{"formula": "Ba2CrSbO6", "sg": "No. 225", "case": "+1.5% biaxial strain parallel to (111), zero out-of-plane strain", "xc": "hybrid DFT (HSE06)", "highest spin magnetic moment among all atomic sites [μ_B]": 2.648, "strain energy Es [meV per atom]": 7.119, "mean in-plane stress σ∥ (positive = tensile) [GPa]": 5.650}
{"formula": "TiMnRhGe", "sg": "No. 216", "xc": "DFT (PBEsol)", "Voigt-Reuss-Hill Poisson ratio ν_VRH": 0.296, "vL (polycrystal) [km/s]": 6.437, "polycrystalline transverse sound velocity [km/s]": 3.468, "Debye characteristic temperature from elastic data [K]": 491.3}
{"formula": "WNb", "sg": "No. 227", "xc": "r2SCAN+rVV10", "formation energy per atom [eV atom⁻¹]": -0.07}
{"formula": "Ge2BiInSe5", "sg": "No. 8", "xc": "DFT (r2SCAN)", "remark": "doubtful", "mean high-frequency relative permittivity": 17.17, "long-wavelength index of refraction (isotropic average)": 4.144}
{"formula": "In", "sg": "I4/mmm", "case": "+2% uniaxial strain along [001]", "xc": "DFT (r2SCAN)", "unit-cell edge length a [Å]": 3.263, "lattice constant c [Å]": 4.936, "crystal density [g/cm3]": 7.258, "avg. NN distance rNN [Å]": 3.263, "distance from indium to the closest atom in its first coordination shell [Å]": 3.263, "maximum first-shell In–neighbour separation r_max [Å]": 3.378, "measured": "unstrained In (I4/mmm): density = 7.28 g/cm³ (298 K, from structural data); unstrained In (bct, I4/mmm): a = 3.251, c = 4.947 Å (293 K)"}
{"formula": "Ge3Si11", "sg": "No. 160", "case": "[1-100] axis strained uniaxially by +0.8%", "xc": "DFT (PBEsol)", "frequency of the lowest Γ-point optical mode (negative values denote imaginary frequencies) [cm-1]": 51.71}
{"formula": "SnS", "sg": "No. 36", "case": "(001)-plane biaxial strain: -3%", "xc": "r2SCAN+rVV10", "maximum first-shell S–neighbour separation r_max [Å]": 2.626, "out-of-plane strain ε⊥ for the (001) orientation [%]": 3.989}
{"formula": "Pb3Cd2S3Te2", "sg": "No. 160", "xc": "DFT (r2SCAN)", "average volume per atom [Å^3/atom]": 27.0}
{"formula": "Sn3Pt2S8Se2", "sg": "No. 156", "case": "[11-20] axis strained uniaxially by -1.5%", "xc": "r2SCAN+D3(BJ)", "average volume per atom [Å^3/atom]": 21.7}
{"formula": "KAgZn3SO3", "sg": "No. 8", "xc": "DFT (PBEsol)", "remark": "doubtful: the cell and its end members may not have kept one structure", "excess enthalpy over a mechanical mixture of Cm KAgZn3O4 and Cm KAgZn3S4 [meV per atom]": 34.73}
{"formula": "In2GaNAs2", "sg": "No. 156", "xc": "SevenNet-l3i5 (machine-learned potential)", "frequency of the lowest Γ-point optical mode (negative values denote imaginary frequencies) [cm-1]": 40.85}
{"formula": "Ti2AgAl3", "sg": "No. 156", "xc": "PET-OMAD-S (machine-learned potential)", "elastic tensor component C44 [GPa]": 31.52, "Voigt-Reuss-Hill Poisson ratio ν_VRH": 0.426, "vL (polycrystal) [km/s]": 5.005, "polycrystalline transverse sound velocity [km/s]": 1.797, "Debye characteristic temperature from elastic data [K]": 239.5}
{"formula": "LaRh2P2", "sg": "No. 139", "xc": "PET-OMat-S (machine-learned potential)", "average volume per atom [Å^3/atom]": 17.7}
{"formula": "Na2Ga2SSe3", "sg": "No. 5", "xc": "DFT (PBEsol)", "polycrystalline transverse sound velocity [km/s]": 1.407, "Debye characteristic temperature from elastic data [K]": 161.7}
{"formula": "BeZnTe2", "sg": "Pmn21", "xc": "hybrid DFT (HSE06)", "remark": "doubtful: it includes the strain energy of another functional's geometry", "total energy with respect to the P-4m2 structure [meV per atom]": -6.94}
{"formula": "YCuSi", "sg": "No. 189", "xc": "PET-OMat-S (machine-learned potential)", "elastic tensor component C44 [GPa]": 80.05, "Voigt-Reuss-Hill Poisson ratio ν_VRH": 0.265, "vL (polycrystal) [km/s]": 5.458, "polycrystalline transverse sound velocity [km/s]": 3.088, "Debye characteristic temperature from elastic data [K]": 389.7}
{"formula": "MgP2", "sg": "No. 33", "xc": "PET-OMAD-S (machine-learned potential)", "average volume per atom [Å^3/atom]": 23.0}
{"formula": "Gd2La2O3N", "sg": "No. 6", "xc": "DFT (PBEsol)", "crystal density [g/cm3]": 8.749, "avg. NN distance rNN [Å]": 2.436, "unit-cell edge length a [Å]": 6.059, "lattice parameter b [Å]": 3.499, "lattice constant c [Å]": 6.195, "β (conventional cell) [deg]": 109.0}
{"formula": "Y2MgAl", "sg": "P4/mmm", "case": "on the lattice of Y2ZnAl", "xc": "DFT (r2SCAN)", "phonon-induced electrical resistivity parallel to the basal plane at room temperature [micro-ohm cm]": 41.86, "phonon-limited resistivity along the c axis at room temperature [micro-ohm cm]": 36.60, "EPC constant λ": 0.300, "conduction-electron mean free path at room temperature [nm]": 6.460}
{"formula": "AlHBr", "sg": "No. 71", "xc": "GAM", "remark": "doubtful: it relaxed to a cell whose proportions differ from the given one's by over 8%", "formation energy per atom [eV atom⁻¹]": 0.21}
{"formula": "TiZrSe4", "sg": "P-3m1", "xc": "HSE06+D3(BJ)", "formation energy per atom [eV atom⁻¹]": -1.39}
{"formula": "LiBaAs", "sg": "No. 187", "xc": "PET-OMat-S (machine-learned potential)", "average volume per atom [Å^3/atom]": 27.6}
{"formula": "Sr2CaAl3", "sg": "P4/mmm", "case": "on the lattice of Sr2CaMg3", "xc": "hybrid DFT (HSE06)", "calculated bandgap [eV]": 0.00}
{"formula": "BeCdGeS3O", "sg": "P1", "case": "+1% biaxial strain in the (010) plane", "xc": "DFT (r2SCAN)", "unit-cell edge length a [Å]": 5.302, "lattice parameter b [Å]": 5.490, "lattice constant c [Å]": 5.839, "crystal density [g/cm3]": 3.828, "avg. NN distance rNN [Å]": 1.955, "distance from beryllium to the closest atom in its first coordination shell [Å]": 1.577}